Computed values

Calculations on CaH4O2BrCl (space group Cm) with MACE-MPA-0 (machine-learned potential) (remark: doubtful) yield a volume per atom of 19 Å³/atom.